Computed values

compound	symmetry	method	calculated gap between filled and empty bands at the mesh's k-points, which can be wider than the band gap (0 if under 0.1 eV) [eV]
YMn2SbO6	R3	r²SCAN	1.55
Ba4Mn3F14	P-62m	PBE+U	3.96
Ni₄RuW₁₀	#136	GGA-PBE	0.00
Cs4Mn3HgF12	R-3m	PBE+U	1.61
Cr₂Co₂O₇	#43	r²SCAN	0.54
GdSrSi₄N₇	#186	PBE+U	2.61
CsNiInF6	Imma	r²SCAN	2.71
K3CuMnO4	Cmcm	r²SCAN	0.94
LaV4Al8	I4/mmm	GGA-PBE	0.00
VKF₅	#26	PBE+U	2.25
Zr₂MnLiF₁₁	#12	r²SCAN	3.42
Sn₄CoMg	#140	GGA-PBE	0.00